## HfMgO2F2 (Cmmm)
r2SCAN results
E_f: -3.68 eV atom⁻¹

## Be2CaN2 (I4/mcm)
r2SCAN results
E_f: -1.27 eV atom⁻¹

## CuGe3N4 (Aea2)
r2SCAN+rVV10 results
E_f: -0.07 eV atom⁻¹

## antimony(III) telluride (C2/m)
r2SCAN+rVV10 results
E_f: -0.13 eV atom⁻¹
measured: Sb2Te3 (R-3m): formation enthalpy -56.49 kJ/mol (273 K, metal solution calorimetry)